When a neutral Lu interstitial (Lu_i) in monoclinic LuScFe4O8 in C2/m, No. 12 (28-atom cell, μi = μi(pure element)) is calculated with DFT (PBEsol) (remark: not the ground state; doubtful), the formation energy E_f is -3.46 eV. We ran PBE+D3(BJ) on a neutral Ti vacancy defect (Vac_Ti) in trigonal TiPt2S2Se4 in P3m1, No. 156 (36-atom cell, μi = μi(pure element)) and found that its formation energy E_f is 5.27 eV. When a neutral Cd vacancy defect (Vac_Cd) in spinel CdIn2O4 (28-atom cell, μi = μi(pure element)) is calculated with DFT (PBEsol), the formation energy E_f is 5.80 eV. When neutral Ge on the Zn site (Ge_Zn) (site 1 of 2) in rhombohedral Zn2SnGeO6 in R3, No. 146 (40-atom cell, μi = μi(pure element)) is calculated with PET-OMat-S+D3(BJ) (machine-learned potential), the formation energy E_f is 1.80 eV. When a neutral Hf vacancy defect (Vac_Hf) in anatase HfO2 (Hf-rich case, periodic cell with 30 atoms) is calculated with DFT (r2SCAN), the formation energy E_f is 18.94 eV. When a neutral Mo vacancy defect (Vac_Mo) in monoclinic WTiMo2Te8 in Cm, No. 8 (24-atom cell, μi = μi(pure element)) is calculated with optB88-vdW (remark: doubtful: it includes the strain energy of another functional's geometry), the formation energy E_f is 2.50 eV. When a neutral Ti vacancy in BaSrTi2O6 in Imm2 (30-atom cell, from the pure elements) is calculated with SevenNet-l3i5+D3(BJ) (machine-learned potential), the formation energy E_f is 14.29 eV. When a neutral O vacancy defect (Vac_O) in cubic CsAlO2 in Fd-3m, No. 227 (32-atom cell, μi = μi(pure element)) is calculated with DFT (LDA) (remark: doubtful: it includes the strain energy of another functional's geometry), the formation energy E_f is 6.76 eV. We ran PET-OMAD-S (machine-learned potential) on a neutral C vacancy defect (Vac_C) (site 4 of 4) in orthorhombic ZrTa2C3 in Pmmm, No. 47 (24-atom cell, μi = μi(pure element)) and found that its formation energy E_f is 0.71 eV. We ran DFT (PBE) on a neutral S vacancy defect (Vac_S) in monoclinic Cu2Ga2SSe3 in C2, No. 5 (32-atom cell, μi = μi(pure element)) and found that its formation energy E_f is 2.50 eV. We ran DFT (PBEsol) on neutral N on the Br site (N_Br) in monoclinic ZnN4H8Br2 in C2/m, No. 12 (30-atom cell, μi = μi(pure element)) and found that its formation energy E_f is 5.99 eV. We ran PET-OMat-S (machine-learned potential) on a neutral Ge-on-C antisite in Sn3CGe2 in P3m1 (24-atom cell, from the pure elements) and found that its formation energy E_f is -2.70 eV. When a neutral P vacancy defect (Vac_P) (next to 3 B and 1 Ga) in rhombohedral GaBP2 in R3m, No. 160 (28-atom cell, μi = μi(pure element)) is calculated with DFT (LDA) (remark: doubtful: it includes the strain energy of another functional's geometry), the formation energy E_f is 3.83 eV. We ran DFT (r2SCAN) on a neutral Sb vacancy defect (Vac_Sb) in B1 LaSb (La-rich case, periodic cell with 32 atoms) and found that its formation energy E_f is 0.48 eV. We ran DFT (LDA) on a neutral Si vacancy defect (Vac_Si) in monoclinic YScSi2O7 in C2, No. 5 (33-atom cell, μi = μi(pure element)) and found that its formation energy E_f is 13.94 eV. We ran SevenNet-l3i5 (machine-learned potential) on a neutral Mg vacancy defect (Vac_Mg) in orthorhombic MgZnF4 in Cmmm, No. 65 (in-plane biaxial strain of -2%, (001)-oriented ({001} in the tetragonal setting), supercell size 24 atoms, elemental reference states) and found that its formation energy E_f is 11.99 eV. When a neutral Ga vacancy defect (Vac_Ga) (4-fold site) in trigonal GaAlNAs in P3m1, No. 156 (32-atom cell, μi = μi(pure element)) is calculated with DFT (LDA) (remark: doubtful: it includes the strain energy of another functional's geometry), the formation energy E_f is 0.97 eV. When a neutral N vacancy defect (Vac_N) in w-BN (N-rich case, periodic cell with 36 atoms) is calculated with DFT (PBEsol), the formation energy E_f is 8.00 eV. When neutral I on the Ag site (I_Ag) in orthorhombic CsAg2I3 in Cmcm, No. 63 (24-atom cell, μi = μi(pure element)) is calculated with MACE-MPA-0 (machine-learned potential), the formation energy E_f is 0.30 eV. We ran AM05 on neutral Cu on the Al site (Cu_Al) in 2H-CuAlO2 (32-atom cell, μi = μi(pure element)) (remark: doubtful: it includes the strain energy of another functional's geometry) and found that its formation energy E_f is 6.40 eV. We ran DFT (LDA) on a neutral N vacancy defect (Vac_N) (site 3 of 3) in rhombohedral Ga5AlN5P in R3, No. 146 (24-atom cell, μi = μi(pure element)) (remark: doubtful: it includes the strain energy of another functional's geometry) and found that its formation energy E_f is 4.12 eV. We ran BLYP on a neutral Pt vacancy defect (Vac_Pt) in hexagonal Sr2PtAgAs2 in P-6m2, No. 187 (24-atom cell, μi = μi(pure element)) (remark: doubtful: it includes the strain energy of another functional's geometry) and found that its formation energy E_f is 0.81 eV. We ran vdW-DF-C09 on a neutral Sn vacancy defect (Vac_Sn) in monoclinic SnSi3 in C2, No. 5 (Si-rich case, periodic cell with 32 atoms) (remark: doubtful: it includes the strain energy of another functional's geometry) and found that its formation energy E_f is 2.44 eV. When a neutral N vacancy (site 3 of 4) in Sc5AlN6 in P2/m (24-atom cell, from the pure elements) is calculated with DFT (PBEsol), the formation energy E_f is 3.51 eV. When a neutral N vacancy (site 5 of 5) in Zr8C3N5 in P1 (32-atom cell, from the pure elements) is calculated with DFT (r2SCAN) (remark: doubtful: it includes the strain energy of another functional's geometry), the formation energy E_f is 3.52 eV. When a neutral O vacancy (site 2 of 3) in Mg2ZnO3 in Cc (36-atom cell, from the pure elements) is calculated with MACE-MPA-0 (machine-learned potential), the formation energy E_f is 5.92 eV. We ran DFT (PBEsol) on a neutral Sn vacancy defect (Vac_Sn) in rutile SnO2 (O-rich case, periodic cell with 24 atoms) (remark: doubtful) and found that its formation energy E_f is 7.10 eV. We ran MACE-MPA-0 (machine-learned potential) on a neutral O vacancy in a sheet of H2CdO2 (35-atom cell, from the pure elements) and found that its formation energy E_f is 3.62 eV. We ran DFT (LDA) on neutral Ta on the Mo site (Ta_Mo) (site 1 of 2) in trigonal TaWMo2S8 in P3m1, No. 156 (36-atom cell, μi = μi(pure element)) (remark: doubtful: it includes the strain energy of another functional's geometry) and found that its formation energy E_f is -0.59 eV. We ran PW91 on a neutral C-on-Si antisite (site 2 of 2) in SnSi2C3 in P3m1 (54-atom cell, from the pure elements) (remark: doubtful: it includes the strain energy of another functional's geometry) and found that its formation energy E_f is 4.09 eV. When a neutral N interstitial in OsRu3B8 in Amm2 (36-atom cell, from the pure elements) is calculated with DFT (LDA), the formation energy E_f is 2.86 eV. When a neutral Te interstitial (Te_i) in CdTe (Cd-rich case, periodic cell with 32 atoms) is calculated with SevenNet-l3i5 (machine-learned potential), the formation energy E_f is 2.29 eV.